First-principles data

| compound | symmetry | theory | magnetic moment per atom [μB/atom] |
|---|---|---|---|
| CaO2 | I4/mmm | DFT-r2SCAN | 0.0 |
| TiAuSn | F-43m | r2SCAN+rVV10 | 0.3 |